Calculations on Ag2RhSr5 (#15) with r2SCAN yield a ΔH_f of -0.19 eV/atom.
Calculations on ordered Zr0.5Ti0.5Nb7 (#65) with r2SCAN yield a zirconium 4d density of states at the Fermi energy per eV per zirconium atom of 1.24, a titanium 3d density of states at the Fermi energy per eV per titanium atom of 1.76 and a niobium 4d density of states at the Fermi energy per eV per niobium atom of 1.22.
Calculations on ScPdAgZn (F-43m) with r2SCAN yield an unscreened intraband plasma energy of 6.04 eV, a lowest bulk plasmon energy of 2.13 eV, an above-plasmon transparency window width of 0.00 eV, a plasmonic figure of merit −ε′/ε″ at 633 nm of 1.5, an opaque-surface solar absorptance α_sol of 33 % and a light transmittance τ_v of a 10 nm layer of 56 %.
With r2SCAN+U, we obtain for Nd2CuGe2O8 (Cm) an average Bader volume per Nd atom of 16.4 Å3, an average Bader volume per Cu atom of 10.3 Å3, an average Bader volume per Ge atom of 7.3 Å3 and an average Bader volume per O atom of 13.7 Å3.